## SiH2I* → SiHI* + H* on Si-terminated TiSi(210) (b < c < a)
rev-vdW-DF2 results
d(Si–H) at the transition state for the bond being cleaved: 1.72 Å
imaginary frequency of the transition state (magnitude, rigid slab): 145 cm⁻¹
net adsorbate charge at the transition state from Bader analysis: -0.64 e
ΔE_ZPE‡ for the forward reaction: -0.04 eV

## dissociation of adsorbed SiH2Cl2 into adsorbed SiHCl2 and H on Si/Ti-terminated C54 TiSi2(131) (a < b < c setting)
rev-vdW-DF2 results
remark: it probably has a faster way to split
d(Si–H) at the transition state for the bond being cleaved: 1.81 Å
imaginary frequency of the transition state (magnitude, rigid slab): 15 cm⁻¹
net adsorbate charge at the transition state from Bader analysis: -0.89 e
ΔE_ZPE‡ for the forward reaction: -0.02 eV

## the reaction cyclo[C(CH2CH3)(SiH3)CHCHCHCH]* → cyclo[C(CH2CH3)(SiH2)CHCHCHCH]* + H* on Si-terminated NiSi2(111)
rev-vdW-DF2 results
d(Si–H) at the transition state for the bond being cleaved: 1.80 Å
imaginary frequency of the transition state (magnitude, rigid slab): 698 cm⁻¹
net adsorbate charge at the transition state from Bader analysis: -0.20 e
ΔE_ZPE‡ for the forward reaction: -0.07 eV

## the reaction SiH3F* → SiH2F* + H* on Ni-terminated δ-Ni2Si(100) (axes b < a < c)
rev-vdW-DF2 results
remark: it probably has a faster way to split
d(Si–H) at the transition state for the bond being cleaved: 2.23 Å
imaginary frequency of the transition state (magnitude, rigid slab): 451 cm⁻¹
net adsorbate charge at the transition state from Bader analysis: 0.02 e
ΔE_ZPE‡ for the forward reaction: -0.05 eV